Simulation summary

monoclinic ordered K<sub>0.5</sub>Na<sub>0.5</sub>AsO<sub>3</sub> in #15; r2SCAN shifted to the HSE06 gap; refractive index at 589 nm (at 5° from c): 1.64; refractive index at 589 nm (along b): 1.67; refractive index at 589 nm (nearly perpendicular to the bc plane): 1.70